A Ti atom (in C11H18OTi; bonded to O and 5 C, and to 2 O of the surface) of the adsorbed product of the step O-H* + O-Ti(C5Me5)(OMe)2* → (O)2Ti(C5Me5)(OMe)* + MeOH (earlier: Ti(C5Me5)(OMe)3 binds at O-H and loses OMe as MeOH) on hydroxyl-covered anatase TiO2(001) with a terminal OH density of 4.7 × 10¹⁴ cm⁻² (adsorption density 0.78 nm⁻²) was studied in r2SCAN ΔSCF on r2SCAN+rVV10 geometries (remark: its lab check passed, but had no case like this; the real surface's full reconstruction is left out; the product may have lower forms; less sure for a transition metal in a compound), where its core-level Ti 2p3/2 binding-energy shift (relative to the substrate's own line) equals -1.28 eV, its initial-state part of the Ti 2p3/2 shift (relative to the substrate's own line) equals -1.21 eV and its final-state (screening) part of the Ti 2p3/2 shift (relative to the substrate's own line) equals -0.07 eV. In 3-atom cluster supported on TiN(111) with a complete NH layer occupying the next layer of N sites (lowest-energy structure found, unreacted with the surface) was studied in DFT-PBEsol (remark: the same calculation in r2SCAN+rVV10 missed its lab check; an idealized termination), where its binding energy per atom against isolated adatoms (positive if bound) equals -0.19 eV, its energy to detach one atom as an isolated adatom equals -0.36 eV and its binding energy per atom against free atoms (positive if bound) equals 1.91 eV. gaseous [TaF5]2 (name: tantalum pentafluoride dimer) was studied in binary-encounter-Bethe (BEB) theory on G0W0 levels//ωB97X-D3(BJ) (remark: not checked against measurements), where its total electron-impact ionization cross section at 20 eV equals 1.97 Å², its total electron-impact ionization cross section at 30 eV equals 7.54 Å², its total electron-impact ionization cross section at 50 eV equals 13.7 Å², its total electron-impact ionization cross section at 70 eV equals 16.6 Å², its total electron-impact ionization cross section at 100 eV equals 18.1 Å² and its total electron-impact ionization cross section at 200 eV equals 17.0 Å². a single W adatom at a close-packed step on the Ta(110) surface was studied in transition-state theory on PBEsol (remark: the same calculation in r2SCAN+rVV10 missed its lab check on barriers), where its rate per path of hopping along the step's foot (25 °C) equals 5.2 s⁻¹, its rate per path of hopping along the step's foot (100 °C) equals 1100 s⁻¹, its rate per path of hopping along the step's foot (250 °C) equals 480000 s⁻¹ and its rate per path of hopping along the step's foot (400 °C) equals 1.4e+07 s⁻¹.